With r²SCAN, we obtain for BaCdO6Se2 in #148 a direction-averaged hole mass mh (harmonic mean) of 2.820 m₀.

With PET-MAD-S 1.6 (machine-learned potential), we obtain for AlInP2 in #115 an atomic volume of 23 A^3/atom.

Calculations on Rh2ScZr in #225 with WC yield a DOS within ~0.2 eV of EF of 0.779 states/eV per atom and a mean Fermi velocity ⟨vF⟩ of 4.260 10⁵ m/s.

With PBEsol, we obtain for GaGeNaO4 in #82 a calculated E_gap of 3.3 eV.

With r²SCAN, we obtain for Sc3GaAlN5 in R3m (+3% uniaxial strain along [0001]) an atomic volume of 13 A^3/atom.

With PBEsol, we obtain for Ga2N5Sc3 in #12 a calculated E_gap of 1.0 eV.

With r²SCAN, we obtain for Al2Co3Zn in #123 an atomic volume of 11 A^3/atom.

With r²SCAN, we obtain for Co3GaIn2Sc6 in #65 (remark: doubtful) an atomic volume of 19 A^3/atom.

With PBEsol+DMFT, we obtain for NiP2Si in #5 a long-time d-shell moment in the paramagnet (maximum over sites) of 0.085 μB, a largest unscreened (instantaneous) d-shell local moment of 1.020 μB and a quasiparticle mass renormalisation of 1.234.

Calculations on As2BaHfRu in #119 with SevenNet-0 (machine-learned potential) (remark: without LO-TO splitting) yield a highest phonon wavenumber at q = 0 (without LO–TO splitting) of 185 cm-1.

Calculations on cobalt diarsenide (CoAs2) in #14 (+1% strain applied along the [010] axis) with PET-OMat-S (machine-learned potential) yield a strain energy per atom of 1.249 meV per atom and a σ_uniaxial (tensile > 0) of 2.578 GPa.

With EAM (force field), we obtain for NiTi2W in #123 a frequency of the lowest Γ-point optical mode (negative values denote imaginary frequencies) of 137.4 cm-1.